Computed values

At the r²SCAN level, Ga4PdRhSr2 (#38) shows a plasma frequency of 4.29 eV, a rms Fermi velocity of 5.82 ×10⁵ m/s, a resistivity times mean free path of 16.4 ×10⁻¹⁶ Ω m², a lowest plasma frequency of 3.38 eV, a highest plasma frequency of 4.84 eV and a resistivity times mean free path along best axis of 13.5 ×10⁻¹⁶ Ω m². At the r²SCAN level, Hf3Pd3Sb4 (I-43d) shows an electrons per atom (filled shells, Sb 5p) of 3.6 and a band centre from the valence band top (filled shells, Sb 5p) of -3.14 eV. According to r2SCAN shifted to the HSE06 gap, metamunirite (VNaO3) has a refractive index at long wavelengths of 1.90, an electronic permittivity of 3.62, a refractive index at 589 nm of 1.96, a birefringence at long wavelengths of 0.131, a birefringence at 589 nm of 0.131 and a Abbe number of 24. Experimentally, VNaO3 (Pnma) has a refractive index of 1.78 (β, metamunirite, at 589 nm, least principal value). According to r²SCAN, AlNb2Sb3 (#115) has a formation energy of -0.3 eV per atom. According to r2SCAN+rVV10 shifted to the HSE06 gap, C7H5N5 (P21/m) has a refractive index at long wavelengths of 1.84, an electronic permittivity of 3.38, a refractive index at 589 nm of 1.90, a birefringence at long wavelengths of 0.638, a birefringence at 589 nm of 0.725 and a Abbe number of 18. According to r²SCAN, La2YGa2 (P4/mbm) has a field gradient Vzz (La) of 11.4 ×10²¹ V/m², a field gradient's asymmetry (La) of 0.30, a quadrupole coupling size (La) of 57.0 MHz, a highest NQR line (La) of 12.1 MHz, a field gradient Vzz (Y) of 6.80 ×10²¹ V/m² and a field gradient's asymmetry (Y) of 0.00. At the r2SCAN+U level, FeCaF6 (#2) shows an other spins edge below the valence band top of 0.95 eV and an other spins edge above the conduction band bottom of 1.77 eV. At the r²SCAN level, Sr4AgAu3 (Pmm2) shows an interband ε2 (0.5 eV) of 18, an interband ε2 (0.75 eV) of 35, an interband ε2 (1 eV) of 28, an interband ε2 (1.25 eV) of 17, an interband ε2 (1.5 eV) of 12 and an interband ε2 (2 eV) of 7.1. At the r2SCAN+rVV10 shifted to the HSE06 gap level, B2O3 (#167) shows a refractive index at long wavelengths of 1.61, an electronic permittivity of 2.59, a refractive index at 589 nm of 1.62, a birefringence at long wavelengths of 0.175, a birefringence at 589 nm of 0.183 and a Abbe number of 68. Experiment gives B2O3 (amorphous, glass) a refractive index of 1.4654 (at 589 nm, 0.01 mol% Na2O). Experiment gives B2O3 (hexagonal, P3121) a size of the birefringence of 0.033. At the r²SCAN level, Ni2TaB2 (#139) shows a permittivity at 633 nm (ε1) of -1.1 and a permittivity at 633 nm (ε2) of 19. According to r²SCAN, Ga8Cu3Sc3 (#71) has an electrons per atom (filled shells, Ga 4p) of 2.4 and a band centre from the Fermi level (filled shells, Ga 4p) of -3.96 eV. At the r²SCAN level, SnCo3La2 (#166) shows a formation energy of -0.1 eV per atom.